Q: What does vdW-DF3-opt2 give for yttrium tritelluride (Cmcm)?
A: The ΔH_f is -0.96 eV atom⁻¹.

Q: What does r2SCAN+rVV10 give for the (100) surface of Sc4Te5Se (C2/m)?
A: The surface energy is 0.40 J m-2.